DFT results

With r2SCAN+D3(BJ), we obtain for trigonal MgSnF6 (magnesium hexafluorostannate) (P312) (remark: doubtful) a hole mass (harmonic mean over directions) of 3.528 m_e. Calculations on tetragonal CdPb4Te5 (I4/mmm) with r2SCAN (remark: doubtful) yield a hole mass (harmonic mean over directions) of 0.170 m_e. Calculations on HfSeH2 (R3m) with PBEsol (remark: doubtful) yield a hole mass (harmonic mean over directions) of 0.062 m_e. Calculations on MgCd4Te2S3 (Cm) with r2SCAN yield a hole mass (harmonic mean over directions) of 0.383 m_e, a highest zone-centre vibration of the computed cell of 341.8 cm⁻¹ and an energy of mixing from MgCd4Te5 and MgCd4S5 in the Imm2 structure of 34.80 meV/atom. With PBEsol, we obtain for RaSe2 (C2/c) (remark: doubtful) a hole mass (harmonic mean over directions) of 1.267 m_e. With PBEsol, we obtain for triclinic Sc2Sr2Si2PN5 (P1) (remark: doubtful) a hole mass (harmonic mean over directions) of 1.533 m_e. Calculations on monoclinic K2TeBr4I2 (C2/m) with r2SCAN yield a hole mass (harmonic mean over directions) of 1.260 m_e. With r2SCAN, we obtain for monoclinic Zn2Cu4SiGeS8 (Pm) a hole mass (harmonic mean over directions) of 0.659 m_e.